With HSE06, we obtain for interstitial C in monoclinic HfO2 (space group P21/c) (charge +1, spin 1/2, about C1 symmetry, nucleus: Hf with 7 O at 2.04 to 2.32 Å, 3.35 Å from the atom with the most spin) (remark: the isotropic part lacks core polarization) a ¹⁷⁷Hf HFC principal value Aii (lowest in magnitude) of 13.9 MHz, an intermediate-magnitude principal value of the ¹⁷⁷Hf hyperfine tensor of 14.0 MHz and a ¹⁷⁷Hf principal hyperfine coupling constant (largest in magnitude) of 17.5 MHz.
Calculations on a Zr-site vacancy in HfO4Zr (space group Pc) (polar orthorhombic phase, Hf and Zr in alternate (001) planes, charge -1, spin 1/2, about C1 symmetry, nucleus: Hf with 7 O at 2.02 to 2.39 Å, 2.39 Å from the atom with the most spin) with HSE06 (remark: the state is in doubt; the isotropic part lacks core polarization) yield a ¹⁷⁷Hf HFC principal value Aii (lowest in magnitude) of -0.91 MHz, an intermediate-magnitude principal value of the ¹⁷⁷Hf hyperfine tensor of -4.26 MHz and a ¹⁷⁷Hf principal hyperfine coupling constant (largest in magnitude) of -4.36 MHz.
With HSE06, we obtain for a Si-site vacancy in hafnon (HfO4Si) (charge -1, spin 1/2, about C1 symmetry, nucleus: Hf with 8 O at 1.95 to 2.36 Å, 4.26 Å from the atom with the most spin) (remark: the isotropic part lacks core polarization) a ¹⁷⁷Hf HFC principal value Aii (lowest in magnitude) of 5.94 MHz, an intermediate-magnitude principal value of the ¹⁷⁷Hf hyperfine tensor of 6.02 MHz and a ¹⁷⁷Hf principal hyperfine coupling constant (largest in magnitude) of 7.75 MHz.